Computed values

Formula & Theory & Cu-Si distance (new bond in the first product) [Å] & Cu-Si Mayer bond order (new bond in the first product) & Hirshfeld charge on the Cu in the first product [e] & Si-I distance (new bond in the second product) [Å] & Si-I Mayer bond order (new bond in the second product) & Hirshfeld charge on the Si in the second product [e] \\
\hline
CuI + Si2Cl6 → Cu(SiCl3) + SiCl3I (silylation, gas phase) & ωB97X-D3(BJ) & 2.23 & 1.04 & 0.30 & 2.39 & 1.24 & 0.29 \\